| Crystal | Space group | System | Theory | Calculated E_g [eV] | experiment |
|---|---|---|---|---|---|
| YAl | Pm-3m | - | r²SCAN | 0.00 | - |
| Ca2Mg3Au2Ga | Cm | (010) surface, 8.7 Å film | GGA-PBEsol | 0.00 | - |
| SrRuIrGa2 | I-4m2 | - | r²SCAN | 0.00 | - |
| 4H-cadmium bromide | - | 2D sheet, N = 2 layers | r²SCAN+D3(BJ) | 3.75 | bulk CdBr2 (R-3m): band gap = 4.5 eV |
| La3Ni7Cu2 | C2/m | (100) facet, 8.2 Å slab | LDA | 0.00 | - |
| NiCu3 | R-3m | (11-20) facet, 6.2 Å slab | r²SCAN | 0.00 | bulk Cu0.75Ni0.25 (alloy, Fm-3m): band gap = 0 eV (metallic, no gap) |
| AsSe2 | C2/m | - | PBEsol+D3 | 0.51 | - |
| MoSi2 (molybdenum disilicide) | - | film with its surfaces parallel to the (101) planes, roughly 12 Å in thickness, outermost Si sites occupied by Al | HSE | 0.00 | - |